Calculated properties

| Compound | Space group | Case | Method | Remark | Result |
|---|---|---|---|---|---|
| Hf2AgCu | #99 | neutral vacant Hf site (Vac_{Hf}) (next to 4 Ag, 2 Cu and 8 Hf), 32 atoms per supercell, pure elements as reference | r2SCAN | - | defect formation enthalpy ΔH_f 3.0 eV |
| Bi4Si3O12 | #220 | Te on the Bi site (Te_{Bi}), 1 in every 8 substituted | PBEsol | doubtful: the result may have an error that comes from the set-up or the analysis | maximum local spin moment 0.194 Bohr magnetons |
| MgZn3O4 | Cc | neutral Zn vacancy (site 2 of 3), 32-atom cell, from the pure elements | r2SCAN | - | defect formation enthalpy ΔH_f 6.3 eV |
| Pt2Ni12Ge7 | P-6 | Ga substituting for Ge (site 1 of 3), 1 in 14 | PBEsol | - | substitution energy E_sub 0.1 eV |
| KH3Cu2S2O10 | #12 | neutral S self-interstitial (S_{i}), 36-atom host supercell | HISS | doubtful | theoretical maximum gap around the Fermi energy 2.876 eV |
| In6GaPAs6 | #160 | neutral O interstitial defect (O_{i}), 42 atoms per supercell, pure elements as reference | r2SCAN | - | defect formation enthalpy ΔH_f -0.8 eV |
| AlB2N2P | #119 | - | PET-OMat-S (machine-learned potential) | - | V/N 9 Å^3/atom |
| HfTi15Zn8N8 | #156 | - | HSE06 | - | average DOS within approximately ±0.4 eV of the Fermi level 0.347 states/eV per atom |